Relaxed structures from a DFT study of these cases:
- an O vacancy with added 2 H near the interface of SiO2 on GaN(1-100)
- an O vacancy near the interface of SiO2 on GaN(1-100)

They can include metastable forms and reference structures, such as a clean host or a free molecule. Learned potentials proposed many of the starting structures, and made any amorphous part.

A periodic cell (Ga80H6N80O69Si35, charge +2), relaxed in HSE06:
270
Lattice="12.7344 0 0 0 10.3688 0 -0.7418 0.9081 25.2844" pbc="T T T"
N 10.891 4.712 0.419
Ga 1.393 8.057 0.522
N 1.445 10.047 0.546
Ga 10.9 2.739 0.595
N 4.562 4.846 0.586
Ga 1.397 2.798 0.675
N 7.709 4.626 0.69
N 1.385 4.75 0.652
Ga 7.729 8.034 0.678
Ga 10.928 7.951 0.655
N 10.831 9.905 0.674
Ga 4.579 2.881 0.773
Ga 4.544 8.062 0.767
N 4.608 10.016 0.797
Ga 7.719 2.709 0.92
N 7.685 10.007 0.884
Ga 12.513 0.246 1.486
Ga 9.331 5.373 1.54
Ga 12.481 5.434 1.46
N 12.507 2.193 1.564
Ga 6.155 5.432 1.63
Ga 2.958 5.483 1.566
N 9.332 7.322 1.609
N 2.907 7.427 1.62
N 12.566 7.39 1.55
Ga 9.323 0.226 1.726
Ga 2.97 0.284 1.659
N 2.974 2.234 1.667
N 9.388 2.169 1.71
N 6.147 7.376 1.658
Ga 6.129 0.276 1.813
N 6.098 2.216 1.807
N 12.493 4.79 3.337
Ga 12.499 2.825 3.403
N 2.961 4.812 3.41
N 9.333 4.778 3.409
Ga 9.334 7.975 3.447
Ga 12.529 8.01 3.395
N 12.517 9.974 3.362
Ga 9.355 2.826 3.507
Ga 2.956 2.853 3.484
N 6.138 4.803 3.472
Ga 2.928 8.023 3.459
Ga 6.144 8.001 3.497
N 9.331 9.932 3.521
N 2.951 9.981 3.469
Ga 6.133 2.853 3.585
N 6.133 9.951 3.587
Ga 1.343 0.247 4.35
Ga 1.342 5.426 4.317
Ga 10.931 5.42 4.328
Ga 4.524 0.244 4.433
Ga 7.749 0.228 4.441
Ga 10.947 0.222 4.364
N 1.347 2.205 4.366
N 4.524 2.2 4.444
N 7.757 2.188 4.435
N 10.946 2.18 4.397
Ga 4.534 5.441 4.378
Ga 7.752 5.421 4.373
N 1.349 7.377 4.384
N 4.525 7.387 4.396
N 7.747 7.366 4.403
N 10.944 7.371 4.361
Ga 1.347 2.828 6.199
Ga 10.919 2.823 6.219
N 1.348 4.785 6.179
N 4.545 4.789 6.226
N 7.743 4.78 6.221
N 10.912 4.78 6.187
Ga 1.354 8.01 6.215
Ga 4.534 8.011 6.235
Ga 7.741 8.005 6.236
Ga 10.925 8.004 6.202
N 1.353 9.967 6.198
N 10.926 9.958 6.212
Ga 4.538 2.834 6.255
Ga 7.75 2.825 6.256
N 4.531 9.962 6.258
N 7.739 9.957 6.269
N 2.934 2.187 7.14
N 12.501 2.184 7.141
Ga 2.937 5.423 7.112
Ga 6.15 5.419 7.133
Ga 9.334 5.415 7.139
Ga 12.494 5.417 7.114
Ga 2.933 10.599 7.139
Ga 6.134 10.599 7.148
Ga 9.341 10.596 7.149
Ga 12.508 10.598 7.128
N 6.146 2.189 7.16
N 9.338 2.186 7.183
N 2.939 7.374 7.17
N 6.135 7.37 7.154
N 9.339 7.369 7.158
N 12.506 7.368 7.156
Ga -0.253 2.822 8.956
Ga 2.943 2.823 8.952
Ga 6.155 2.827 8.977
Ga 9.322 2.823 9.014
N -0.256 4.777 8.973
N 2.941 4.782 8.966
N 6.159 4.781 8.991
N 9.324 4.776 8.996
Ga -0.233 8.005 8.984
Ga 2.941 8.007 9.008
Ga 6.135 8.007 8.981
Ga 9.332 8.009 8.988
N -0.231 9.955 8.97
N 2.942 9.954 8.982
N 6.131 9.958 8.984
N 9.326 9.965 8.997
Ga 4.552 5.426 9.847
N 1.345 2.163 9.851
N 4.549 2.17 9.865
N 10.919 2.192 9.949
Ga 1.334 5.426 9.854
Ga 7.75 5.404 9.936
Ga 10.898 5.405 9.933
N 7.728 7.359 9.911
N 10.924 7.359 9.939
Ga 1.355 10.571 9.896
Ga 4.535 10.578 9.891
Ga 7.715 10.608 9.886
Ga 10.928 10.599 9.894
N 7.719 2.202 9.966
N 1.343 7.373 9.968
N 4.548 7.375 9.95
Ga 1.32 2.812 11.622
Ga 4.57 2.81 11.648
N 1.319 4.766 11.695
N 4.562 4.766 11.688
Ga 7.729 8.018 11.708
N 1.36 9.946 11.74
N 4.53 9.963 11.736
N 7.693 9.969 11.709
N 10.937 9.951 11.72
Ga 7.706 2.842 11.809
Ga 10.918 2.841 11.775
N 7.766 4.789 11.82
N 10.877 4.788 11.803
Ga 1.314 8.009 11.816
Ga 4.573 8.025 11.786
Ga 10.922 8.002 11.752
N 2.937 2.213 12.527
Ga 2.943 5.368 12.479
N 9.319 2.147 12.646
Ga 9.315 10.583 12.585
N -0.19 2.143 12.685
Ga -0.252 5.384 12.705
Ga 6.14 5.4 12.67
N 2.952 7.285 12.655
N 9.312 7.415 12.676
Ga -0.227 10.529 12.703
Ga 2.943 10.546 12.715
Ga 6.121 10.553 12.698
N 6.077 2.164 12.767
Ga 9.33 5.431 12.848
N 6.167 7.35 12.762
N -0.25 7.328 12.864
H 9.34 2.419 13.629
H 2.931 7.54 13.64
H 2.888 4.438 13.997
Si 2.902 2.864 14.103
O -0.164 4.412 14.246
O 5.983 4.48 14.231
O 9.27 9.796 14.197
H 2.944 10.185 14.219
Si 0.028 2.831 14.278
Si 9.29 8.204 14.268
O -0.167 9.597 14.28
O 6.063 9.597 14.262
Si 5.787 2.905 14.352
Si 6.404 8.045 14.385
Si 12.213 8.054 14.496
O 9.45 4.964 14.627
O 1.543 2.513 14.835
O 4.257 2.574 14.862
O 7.898 7.686 14.919
O 10.676 7.732 14.94
O 11.807 1.991 15.25
O 5.465 7.243 15.433
O 6.628 2.173 15.481
O 0.277 7.36 15.736
O 3.066 6.225 15.943
Si 9.402 4.695 16.214
Si 4.236 7.294 16.416
O 7.981 4.042 16.617
O 3.749 8.839 16.56
O 10.545 3.65 16.711
Si 11.492 2.376 16.783
Si 7.3 2.626 16.874
O 8.297 1.397 17.104
O 9.576 5.918 17.252
Si 0.219 7.461 17.357
O 10.835 1.096 17.517
Si 2.8 5.856 17.548
O 2.536 10.881 17.542
O 0.126 2.696 17.606
O 0.549 9.02 17.682
Si 3.706 9.789 17.84
O 1.384 6.498 17.965
O 4.162 6.734 17.962
O 6.317 2.773 18.138
O 2.982 4.359 18.057
O 11.597 7.159 18.138
Si 9.383 1.106 18.231
Si 1.368 10.131 18.431
O 5.132 10.014 18.479
Si 10.172 6.54 18.611
O 9.068 10.09 18.916
O 9.059 7.59 19.107
Si 0.341 2.35 19.179
O 2.671 9.251 19.193
O 0.5 0.719 19.328
O 9.348 2.329 19.294
Si 3.066 3.671 19.535
O 4.266 2.615 19.632
Si 5.884 2.568 19.674
O 1.687 2.927 19.78
O 10.463 5.624 19.935
Si 8.619 8.906 19.893
O 11.849 2.914 20.01
Si 5.779 9.996 20.007
O 7 8.962 20.104
O 6.312 1.117 20.25
Si 10.394 2.454 20.529
O 6.508 3.638 20.684
O 3.22 4.762 20.683
O 3.295 7.301 20.831
Si 3.103 8.866 20.827
O 4.52 9.621 20.971
O 10.584 0.973 21.085
O 8.176 5.617 21.148
O 5.504 5.979 21.218
Si 9.738 5.203 21.336
O 9.383 9.044 21.312
O 9.851 3.594 21.509
Si 6.745 4.983 21.532
Si 3.91 5.962 21.473
O 11.99 9.084 21.706
O 1.863 9.311 21.689
Si 10.617 9.937 21.871
O 10.373 5.82 22.714
Si 0.539 9.411 22.663
O 3.481 5.857 23.031
O 0.315 10.988 23.009
O 6.758 4.754 23.133
O 10.549 10.39 23.407
O 2.624 0.86 23.801
O 8.217 11.075 23.819
O 5.425 11.089 23.864
O 8.292 6.66 23.975
O 0.662 8.551 24.009
Si 9.896 6.49 24.124
O 5.63 6.831 24.113
Si 1.098 1.318 24.22
Si 9.739 1.048 24.324
O 0.824 2.882 24.347
Si 6.92 5.899 24.26
Si 4.039 6.638 24.335
O 10.107 2.604 24.368
O 10.497 7.931 24.387
H 7.026 8.757 24.446
Si 6.853 1.195 24.528
Si 4.018 1.299 24.474
O 4.034 2.892 24.513
O 3.483 8.123 24.463
O 6.924 2.77 24.631
H 0.672 5.973 24.965

A periodic cell (Ga80H6N80O69Si35, charge +1, net moment 1 μB), relaxed in HSE06:
270
Lattice="12.7344 0 0 0 10.3688 0 -0.7418 0.9081 25.2844" pbc="T T T"
N 10.893 4.716 0.425
Ga 10.904 2.743 0.603
Ga 1.392 8.058 0.628
N 1.464 10.047 0.615
Ga 1.404 2.807 0.694
N 7.713 4.627 0.717
N 1.399 4.76 0.687
N 4.58 4.852 0.675
Ga 10.932 7.948 0.657
Ga 7.732 8.031 0.701
N 10.85 9.904 0.665
Ga 4.594 2.893 0.82
Ga 4.551 8.074 0.823
N 4.623 10.027 0.842
Ga 7.73 2.711 0.946
N 7.697 9.998 0.915
Ga 12.519 0.254 1.503
Ga 9.338 5.378 1.55
Ga 12.481 5.438 1.475
N 12.511 2.203 1.584
Ga 2.966 5.494 1.615
N 9.337 7.326 1.626
N 12.545 7.389 1.6
Ga 9.342 0.228 1.729
Ga 2.987 0.296 1.7
N 2.981 2.246 1.696
N 9.401 2.172 1.733
Ga 6.175 5.44 1.677
N 2.92 7.435 1.69
N 6.16 7.383 1.702
Ga 6.149 0.282 1.845
N 6.115 2.22 1.847
Ga 12.505 2.839 3.419
N 9.338 4.79 3.428
N 12.499 4.802 3.361
Ga 12.523 8.022 3.427
N 12.522 9.988 3.385
Ga 9.363 2.838 3.523
Ga 2.964 2.869 3.511
N 2.967 4.824 3.455
N 6.15 4.815 3.516
Ga 2.94 8.041 3.511
Ga 6.154 8.015 3.531
Ga 9.335 7.986 3.458
N 9.339 9.944 3.532
N 2.964 9.998 3.511
Ga 6.147 2.866 3.616
N 6.144 9.964 3.621
Ga 1.346 5.445 4.344
Ga 10.936 5.435 4.344
Ga 10.951 0.242 4.374
Ga 1.349 0.266 4.37
N 1.352 2.222 4.387
N 10.953 2.198 4.414
Ga 7.763 5.437 4.402
Ga 4.544 5.457 4.412
N 1.351 7.396 4.414
N 4.538 7.402 4.436
N 7.755 7.382 4.434
N 10.939 7.384 4.376
Ga 7.762 0.243 4.46
Ga 4.537 0.263 4.463
N 4.534 2.218 4.47
N 7.77 2.202 4.463
Ga 10.924 2.849 6.231
Ga 1.357 2.855 6.217
N 1.358 4.811 6.206
N 10.92 4.803 6.206
Ga 1.363 8.036 6.238
Ga 10.92 8.029 6.202
N 1.362 9.993 6.218
N 10.927 9.983 6.22
Ga 7.755 2.848 6.278
Ga 4.548 2.857 6.278
N 4.554 4.811 6.257
N 7.747 4.802 6.251
Ga 4.545 8.034 6.268
Ga 7.74 8.027 6.263
N 4.542 9.984 6.285
N 7.742 9.978 6.29
Ga 12.509 0.264 7.126
N 12.508 2.217 7.149
Ga 12.503 5.445 7.133
Ga 2.947 5.452 7.138
N 12.5 7.394 7.141
Ga 2.945 0.257 7.158
N 2.944 2.213 7.157
N 6.153 2.211 7.186
N 9.345 2.211 7.194
Ga 6.154 5.443 7.167
Ga 9.343 5.441 7.155
N 2.952 7.403 7.197
N 6.136 7.394 7.197
N 9.345 7.393 7.163
Ga 6.14 10.621 7.177
Ga 9.346 10.624 7.158
Ga -0.246 2.866 8.96
Ga 2.962 2.859 8.965
Ga 6.157 2.852 9.005
Ga 9.326 2.855 9.022
N -0.236 4.815 8.996
N 2.956 4.815 8.988
N 6.156 4.808 9.024
N 9.335 4.806 9.007
Ga -0.251 8.05 8.951
Ga 2.952 8.042 9.038
Ga 6.131 8.028 9.032
Ga 9.337 8.04 8.984
N -0.231 9.999 8.959
N 2.952 9.989 8.999
N 6.131 9.978 9.013
N 9.33 9.996 9
N 1.356 2.226 9.847
N 4.555 2.19 9.893
N 10.924 2.23 9.94
Ga 7.76 5.427 9.949
Ga 10.912 5.446 9.938
Ga 1.361 5.471 9.882
Ga 4.549 5.455 9.897
N 1.317 7.409 9.893
N 7.748 7.381 9.903
N 10.929 7.398 9.925
Ga 1.354 10.637 9.873
Ga 4.538 10.591 9.932
Ga 7.723 10.639 9.896
Ga 10.932 10.64 9.888
N 7.727 2.229 9.977
N 4.533 7.402 10.036
Ga 1.35 2.881 11.62
Ga 4.572 2.84 11.678
N 4.568 4.801 11.727
N 1.392 4.859 11.745
Ga 10.946 8.046 11.735
Ga 1.296 8.083 11.711
Ga 7.785 8.054 11.688
N 1.338 10.023 11.695
N 7.714 10.002 11.71
N 10.945 9.993 11.705
Ga 7.713 2.856 11.828
Ga 10.926 2.885 11.762
N 7.792 4.798 11.82
N 10.904 4.831 11.801
N 4.53 9.959 11.784
Ga 4.601 8.023 11.92
N 2.934 2.238 12.524
N -0.175 2.201 12.628
N 9.338 2.182 12.645
Ga 3.006 5.414 12.644
Ga 9.334 10.621 12.583
Ga -0.225 5.433 12.712
Ga 6.18 5.406 12.68
N 6.287 7.353 12.716
N 9.359 7.454 12.664
Ga -0.226 10.589 12.683
Ga 2.917 10.568 12.706
Ga 6.141 10.552 12.725
N 6.081 2.161 12.778
Ga 9.351 5.47 12.838
N -0.236 7.375 12.827
N 3.489 7.117 13.547
H 2.608 7.633 13.54
H 9.377 2.451 13.628
Si 2.866 2.822 14.127
H 2.844 4.383 14.075
Si -0.007 2.846 14.243
O -0.149 4.434 14.238
O 5.924 4.459 14.212
O -0.126 9.643 14.245
O 9.318 9.831 14.191
H 2.856 10.252 14.209
Si 9.362 8.241 14.261
O 6.154 9.549 14.255
Si 5.755 2.886 14.368
Si 6.534 8.001 14.361
Si 12.268 8.098 14.466
O 9.393 5.007 14.605
O 1.485 2.453 14.816
O 4.226 2.52 14.866
O 8.01 7.69 14.943
O 10.74 7.771 14.928
O 11.648 1.994 15.065
O 5.612 7.046 15.277
Si 4.025 7.231 15.253
O 6.584 2.162 15.505
O 0.334 7.353 15.66
O 3.806 8.717 15.866
O 3.258 6.095 16.087
Si 9.296 4.699 16.186
Si 11.343 2.312 16.622
O 10.348 3.549 16.611
O 7.844 4.109 16.561
Si 7.224 2.676 16.9
O 8.23 1.468 17.16
O 0.001 2.725 17.311
O 9.538 5.873 17.257
Si 0.198 7.459 17.303
O 10.751 1.021 17.381
Si 3.95 9.065 17.46
O 0.476 9.024 17.58
Si 2.919 6.26 17.689
O 2.832 10.201 17.723
O 1.33 6.442 17.863
O 11.569 7.108 18.064
O 3.67 7.616 18.149
O 5.334 9.553 18.136
Si 9.358 1.087 18.212
O 6.268 2.866 18.169
O 3.515 5 18.466
Si 1.449 9.89 18.517
Si 10.161 6.512 18.598
Si 0.43 2.425 18.841
O 9.004 10.074 18.88
O 0.745 0.86 19.017
O 1.712 3.292 19.145
O 9.07 7.573 19.113
O 9.461 2.276 19.304
O 4.19 2.68 19.614
Si 3.12 3.867 19.559
Si 5.783 2.465 19.655
O 1.854 8.952 19.738
Si 5.683 9.756 19.734
O 11.996 2.897 19.825
O 10.436 5.594 19.926
Si 8.61 8.894 19.888
O 6.099 0.926 19.975
O 6.999 8.887 20.133
Si 10.603 2.4 20.451
O 4.353 9.424 20.618
O 6.474 3.352 20.821
Si 2.925 8.681 20.901
O 10.857 0.913 20.987
O 3.037 4.524 21.019
O 3.24 7.113 20.96
O 8.147 5.35 21.146
Si 9.75 5.095 21.32
O 5.409 5.699 21.256
O 9.463 9.074 21.26
O 10.08 3.515 21.485
Si 6.699 4.761 21.577
Si 3.823 5.785 21.619
O 12.081 8.998 21.798
Si 10.733 9.914 21.834
O 2.082 9.109 22.195
O 10.322 5.78 22.707
Si 0.599 9.285 22.822
O 0.338 10.874 23.126
O 6.747 4.696 23.198
O 3.457 5.769 23.199
O 10.546 10.433 23.344
O 8.219 11.05 23.844
O 2.637 0.909 23.862
O 5.431 11.086 23.902
O 8.27 6.647 23.979
Si 9.875 6.481 24.11
O 5.624 6.819 24.14
O 0.549 8.433 24.185
Si 9.749 1.046 24.306
Si 1.103 1.3 24.275
Si 6.908 5.879 24.274
O 10.092 2.608 24.381
O 0.786 2.859 24.38
Si 4.041 6.63 24.416
O 10.454 7.931 24.384
Si 4.037 1.318 24.517
O 3.483 8.108 24.549
H 7.008 8.751 24.47
Si 6.864 1.178 24.556
O 4.084 2.91 24.565
O 6.955 2.749 24.674
H 0.693 6.008 25.007

A periodic cell (Ga80H6N80O69Si35, charge +1, net moment 1 μB), relaxed in HSE06:
270
Lattice="12.7344 0 0 0 10.3688 0 -0.7418 0.9081 25.2844" pbc="T T T"
N 10.897 4.72 0.411
Ga 10.908 2.746 0.586
Ga 10.934 7.953 0.647
Ga 1.389 8.061 0.642
N 10.856 9.908 0.649
N 1.471 10.05 0.614
Ga 1.407 2.811 0.685
N 7.715 4.626 0.711
N 1.401 4.763 0.676
N 4.583 4.853 0.681
Ga 7.736 8.034 0.685
Ga 4.598 2.894 0.812
Ga 4.552 8.08 0.823
N 4.626 10.03 0.831
Ga 7.734 2.71 0.929
N 7.701 10.002 0.898
Ga 12.521 0.255 1.491
Ga 9.343 5.378 1.535
Ga 12.482 5.438 1.462
N 12.512 2.203 1.568
Ga 2.966 5.494 1.608
N 9.34 7.325 1.61
N 12.539 7.387 1.597
Ga 9.348 0.227 1.712
Ga 2.992 0.297 1.692
N 2.984 2.246 1.683
N 9.406 2.17 1.714
Ga 6.181 5.441 1.671
N 2.921 7.434 1.686
N 6.165 7.383 1.687
Ga 6.154 0.281 1.83
N 6.121 2.217 1.831
N 12.5 4.793 3.343
Ga 12.507 2.831 3.403
N 2.967 4.816 3.443
N 9.345 4.782 3.407
Ga 9.345 7.98 3.44
Ga 12.521 8.015 3.419
N 12.524 9.98 3.37
Ga 9.369 2.831 3.504
Ga 2.966 2.861 3.497
N 6.155 4.807 3.504
Ga 2.94 8.034 3.502
Ga 6.161 8.009 3.515
N 9.348 9.937 3.513
N 2.966 9.99 3.499
Ga 6.152 2.859 3.6
N 6.15 9.957 3.604
Ga 1.344 5.433 4.326
Ga 10.939 5.424 4.325
Ga 7.771 0.233 4.438
Ga 10.956 0.23 4.361
Ga 1.349 0.255 4.354
Ga 4.542 0.253 4.444
N 1.353 2.209 4.368
N 4.538 2.206 4.449
N 7.777 2.191 4.439
N 10.956 2.185 4.396
Ga 4.546 5.447 4.392
Ga 7.773 5.427 4.38
N 1.349 7.383 4.397
N 4.542 7.391 4.411
N 7.766 7.37 4.405
N 10.943 7.372 4.369
Ga 1.355 2.834 6.197
Ga 10.928 2.829 6.213
N 1.353 4.788 6.182
N 4.556 4.792 6.232
N 7.76 4.782 6.222
N 10.921 4.783 6.181
Ga 1.358 8.017 6.218
Ga 4.548 8.017 6.239
Ga 7.759 8.011 6.229
Ga 10.931 8.01 6.197
N 1.361 9.972 6.198
N 10.936 9.963 6.205
Ga 4.55 2.84 6.256
Ga 7.765 2.83 6.254
N 4.545 9.966 6.263
N 7.756 9.961 6.263
N 2.945 2.191 7.129
N 12.508 2.188 7.13
Ga 2.944 5.427 7.105
Ga 6.165 5.423 7.125
Ga 9.348 5.42 7.134
Ga 12.498 5.422 7.108
N 6.154 7.372 7.134
N 9.354 7.371 7.147
N 12.509 7.371 7.144
Ga 2.943 10.605 7.131
Ga 6.151 10.605 7.139
Ga 9.355 10.603 7.14
Ga 12.515 10.605 7.12
N 6.16 2.192 7.151
N 9.35 2.19 7.175
N 2.947 7.377 7.156
Ga -0.248 2.825 8.942
Ga 2.953 2.826 8.939
Ga 6.166 2.829 8.968
Ga 9.331 2.828 9.004
N -0.255 4.778 8.959
N 2.946 4.784 8.953
N 6.172 4.78 8.974
N 9.337 4.777 8.982
Ga -0.229 8.011 8.966
Ga 2.949 8.009 8.989
Ga 6.157 8.011 8.954
Ga 9.352 8.013 8.969
N -0.224 9.959 8.955
N 2.951 9.955 8.966
N 6.146 9.96 8.968
N 9.341 9.968 8.979
N 1.354 2.163 9.82
N 4.559 2.17 9.845
Ga 1.335 5.432 9.831
Ga 4.564 5.425 9.821
N 10.925 2.194 9.929
Ga 7.763 5.403 9.918
Ga 10.905 5.409 9.924
N 1.343 7.376 9.93
N 4.567 7.373 9.891
N 7.751 7.356 9.865
N 10.938 7.362 9.923
Ga 1.363 10.574 9.875
Ga 4.547 10.58 9.868
Ga 7.731 10.614 9.864
Ga 10.937 10.603 9.881
N 7.729 2.204 9.952
Ga 1.322 2.813 11.588
Ga 4.578 2.801 11.634
N 1.311 4.762 11.661
N 4.572 4.753 11.652
Ga 4.596 8.021 11.717
Ga 7.763 8.025 11.652
Ga 10.942 8.003 11.739
N 1.365 9.947 11.71
N 4.539 9.96 11.704
N 7.715 9.973 11.674
N 10.945 9.951 11.698
Ga 7.709 2.837 11.802
Ga 10.919 2.845 11.754
N 7.775 4.779 11.787
N 10.877 4.791 11.788
Ga 1.314 8.012 11.777
Ga 2.945 5.356 12.418
N 2.934 2.22 12.494
N 2.961 7.269 12.521
N -0.184 2.144 12.626
N 9.326 2.146 12.63
Ga 6.149 5.393 12.63
N 6.21 7.342 12.645
N 9.329 7.414 12.637
Ga 9.326 10.582 12.57
Ga -0.249 5.387 12.688
Ga -0.219 10.535 12.675
Ga 2.95 10.546 12.684
Ga 6.135 10.543 12.664
N 6.079 2.148 12.753
Ga 9.324 5.432 12.83
N -0.232 7.329 12.849
H 3.004 7.538 13.531
H 9.358 2.416 13.613
H 2.849 4.444 13.96
Si 2.873 2.859 14.076
Si -0.005 2.815 14.233
O -0.181 4.398 14.215
O 5.989 4.463 14.178
Si 9.299 8.19 14.236
O -0.168 9.606 14.246
O 6.117 9.555 14.193
O 9.268 9.782 14.174
H 2.939 10.22 14.189
Si 5.773 2.898 14.34
Si 6.441 7.997 14.285
Si 12.226 8.065 14.491
O 9.369 4.982 14.607
O 1.507 2.483 14.79
O 4.23 2.594 14.831
O 7.913 7.643 14.869
O 10.684 7.722 14.902
O 11.685 1.957 15.092
O 5.443 7.106 15.187
O 6.577 2.169 15.493
Si 3.918 7.542 15.454
O 0.266 7.407 15.753
O 3.975 9.004 16.126
Si 9.302 4.686 16.194
O 3.184 6.35 16.248
Si 11.367 2.304 16.641
O 10.368 3.54 16.601
O 7.857 4.09 16.606
Si 7.247 2.637 16.889
O 8.29 1.445 17.077
O 9.567 5.876 17.248
O 0.019 2.731 17.336
O 10.784 1.017 17.422
Si 0.152 7.577 17.387
O 0.511 9.131 17.646
Si 3.973 9.246 17.721
Si 2.859 6.429 17.851
O 1.264 6.574 18.018
O 2.841 10.367 17.973
O 11.49 7.273 18.112
Si 9.359 1.079 18.198
O 6.318 2.729 18.187
O 3.624 7.774 18.334
O 5.369 9.682 18.371
O 3.464 5.129 18.554
Si 10.113 6.568 18.6
Si 1.421 9.985 18.662
Si 0.4 2.493 18.89
O 8.948 10.086 18.882
O 8.963 7.581 19.102
O 0.675 0.933 19.156
O 1.686 3.359 19.187
O 9.422 2.278 19.284
O 4.191 2.747 19.542
Si 3.107 3.921 19.579
Si 5.775 2.496 19.686
O 11.933 2.994 19.821
O 10.412 5.653 19.924
Si 8.591 8.913 19.915
O 1.802 9.03 19.877
Si 5.687 9.827 19.97
O 6.043 1.007 20.231
O 7.012 8.956 20.308
Si 10.554 2.44 20.437
O 6.457 3.47 20.774
O 4.343 9.418 20.796
O 10.847 0.959 20.98
O 3.156 7.103 20.986
Si 2.896 8.685 21.001
O 3.071 4.502 21.073
O 8.128 5.449 21.157
O 9.515 9.074 21.235
Si 9.723 5.144 21.313
O 5.392 5.796 21.28
O 9.999 3.551 21.458
Si 6.682 4.849 21.571
Si 3.804 5.805 21.648
O -0.639 9.023 21.787
Si 10.754 9.947 21.814
O 2.081 9.077 22.315
O 10.324 5.797 22.7
Si 0.574 9.28 22.86
O 0.33 10.874 23.145
O 6.727 4.719 23.188
O 3.446 5.775 23.225
O 10.551 10.446 23.327
O 8.223 11.054 23.828
O 2.638 0.925 23.853
O 5.433 11.091 23.889
O 8.267 6.651 23.977
Si 9.873 6.492 24.103
O 5.621 6.836 24.154
O 0.483 8.421 24.213
Si 9.752 1.053 24.291
Si 1.107 1.307 24.276
Si 6.903 5.89 24.275
O 10.095 2.615 24.363
O 0.785 2.865 24.372
Si 4.04 6.639 24.432
O 10.441 7.944 24.371
Si 6.868 1.184 24.539
Si 4.041 1.324 24.506
H 7.017 8.76 24.454
O 4.093 2.916 24.556
O 3.473 8.113 24.557
O 6.962 2.755 24.653
H 0.696 6.014 24.998
